DFT results

a single Ru adatom on one layer of pseudomorphic Pd on Mo(110) by DFT (PBEsol) (remark: not checked against measurements; the added element's arrangement is assumed) -> hopping diffusion barrier in the easiest direction 0.587 eV, barrier for exchange with a surface atom 0.665 eV
a single Ir adatom on Cu(110) under 3% of biaxial compression by RPBE (remark: not checked against measurements; the adatom is metastable, as it's lower once it enters or rearranges the surface; the adatom is partly embedded, or the surface buckles under it) -> hopping diffusion barrier in the easiest direction 0.259 eV, hopping diffusion barrier in the second easiest direction 2.344 eV, barrier for exchange with a surface atom 0.031 eV
one adsorbed Mn atom on an W(110) substrate by DFT (PBEsol) (remark: the same calculation in r2SCAN+rVV10 missed its lab check on barriers) -> hopping diffusion barrier in the easiest direction 0.417 eV
one adsorbed H atom on an Ti(0001) substrate by r2SCAN+rVV10 (remark: this method missed its lab check on barriers) -> hopping diffusion barrier in the easiest direction 0.286 eV
a single Co adatom on Co(0001) with Zr in a quarter of its top layer by RPBE (remark: not checked against measurements; the added element's arrangement is assumed) -> hopping diffusion barrier in the easiest direction 0.976 eV, barrier for exchange with a surface atom 1.216 eV
single Cu adatom on clean InAs(110) by DFT (PBEsol) (remark: the same calculation in r2SCAN+rVV10 missed its lab check on barriers; the adatom is metastable, as it's lower once it enters or rearranges the surface) -> hopping diffusion barrier in the easiest direction 0.265 eV, hopping diffusion barrier in the second easiest direction 0.988 eV
one adsorbed Bi atom on an Ir(111) substrate by RPBE (remark: the same calculation in r2SCAN+rVV10 missed its lab check on barriers) -> hopping diffusion barrier in the easiest direction 0.228 eV
single Ru adatom on Mo_1ML/Ru(0001) (pseudomorphic) by r2SCAN+rVV10 (remark: not checked against measurements; the added element's arrangement is assumed) -> hopping diffusion barrier in the easiest direction 0.426 eV
one adsorbed Hf atom on an Ta(110) substrate by r2SCAN+rVV10 (remark: this method missed its lab check on barriers) -> hopping diffusion barrier in the easiest direction 0.366 eV
W/W₂N(001) (single adatom, clean surface, tetragonal β-Mo₂N structure type) by rev-vdW-DF2 (remark: the same calculation in r2SCAN+rVV10 missed its lab check on barriers; the adatom is metastable, as it's lower once it enters or rearranges the surface; it may sink or react before it hops; the surface is metastable, as it has a lower form) -> hopping diffusion barrier in the easiest direction 1.354 eV
one Ir adatom on Cl/Si(100)-(2×1) with Cl–Si–Si–Cl dimers by rev-vdW-DF2 (remark: the same calculation in r2SCAN+rVV10 missed its lab check on barriers; the adatom is metastable, as it's lower once it enters or rearranges the surface; it may sink or react before it hops; it lies within the top layers, so is no ordinary adatom; the saddle lies beneath the surface) -> hopping diffusion barrier in the easiest direction 1.116 eV
single Co adatom on clean MgO(100) by DFT (PBEsol) (remark: the same calculation in r2SCAN+rVV10 missed its lab check on barriers) -> hopping diffusion barrier in the easiest direction 0.546 eV
single W adatom on diamond(111), with one H on each top C atom by HSE06//r2SCAN+rVV10 (remark: the same calculation in r2SCAN+rVV10 missed its lab check on barriers; a lower site between the capping atoms may have been missed) -> hopping diffusion barrier in the easiest direction 0.002 eV
single W adatom on clean InP(110) by DFT (PBEsol) (remark: the same calculation in r2SCAN+rVV10 missed its lab check on barriers; the adatom is metastable, as it's lower once it enters or rearranges the surface; it may sink or react before it hops; it lies within the top layers, so is no ordinary adatom; assumes that the spin changes freely along the path) -> hopping diffusion barrier in the easiest direction 1.492 eV
a single Cu adatom on Mg(0001) by DFT (PBEsol) (remark: the same calculation in r2SCAN+rVV10 missed its lab check on barriers) -> hopping diffusion barrier in the easiest direction 0.010 eV
one adsorbed Pd atom on an Ni(111) substrate by r2SCAN+rVV10 (remark: this method missed its lab check on barriers) -> hopping diffusion barrier in the easiest direction 0.095 eV
one adsorbed Cu atom on an Rh(111) substrate by DFT (PBEsol) (remark: the same calculation in r2SCAN+rVV10 missed its lab check on barriers) -> hopping diffusion barrier in the easiest direction 0.121 eV
a single Al adatom on θ-TaN(0001), with a full layer of NH in the places of the next N by r2SCAN+rVV10 (remark: this method missed its lab check on barriers; the program warned about an electronic state; the slab's magnetism may be an artefact; an idealized termination) -> hopping diffusion barrier in the easiest direction 1.035 eV
a single Pd adatom on Pd(111) by DFT (PBEsol) (remark: the same calculation in r2SCAN+rVV10 missed its lab check on barriers) -> hopping diffusion barrier in the easiest direction 0.139 eV
one adsorbed Cu atom on an Nb(110) substrate by DFT (PBEsol) (remark: the same calculation in r2SCAN+rVV10 missed its lab check on barriers) -> hopping diffusion barrier in the easiest direction 0.276 eV